MnHfGe (space group #189) (uniaxial strain ∥ [0001]: +1.5%, transverse dimensions constant) was studied in vdW-DF-cx, where its magnetic moment equals 0.71 μB/atom. MnIrAl2 (space group P4/mmm) (on the lattice of MnNiAl2) was studied in rVV10, where its magnetic moment equals 0.36 μB/atom. Within r2SCAN meta-GGA, InAuMn$_6$C$_2$ (space group #123) is found to have a magnetic moment of 1.97 μB/atom. Ni$_2$MnLi$_6$O$_6$ (space group #15) was studied in PBE+U, where its magnetic moment equals 0.00 μB/atom. Co$_7$Si$_4$ (space group #187) (moments aligned ferromagnetically) was studied in DFT (PBE), where its magnetic moment equals 0.20 μB/atom. Within DFT (PBEsol), V$_3$Se$_4$ (space group #12) (+2% biaxial strain parallel to (001)) is found to have a magnetic moment of 0.29 μB/atom. Within revTPSS, MnCdTe$_2$ (space group #47) (sheared by +2.4% between the [010] and [100] axes) is found to have a magnetic moment of 0.00 μB/atom. HfCo2Cu (space group P3m1) was studied in PW91, where its magnetic moment equals 0.83 μB/atom. ordered CoGe$_{0.5}$Si$_{0.5}$ (space group #123) was studied in AM05, where its magnetic moment equals 0.21 μB/atom. Within SCAN, SnCoLi$_2$S$_4$ (space group #42) is found to have a magnetic moment of 0.00 μB/atom. Within PBE+U, NiMo$_2$RbO$_7$ (space group #13) is found to have a magnetic moment of 0.27 μB/atom. Within DFT (PBEsol), AlAgPtCo (space group #216) (with the lattice vectors of RuPtAgAl) is found to have a magnetic moment of 0.25 μB/atom.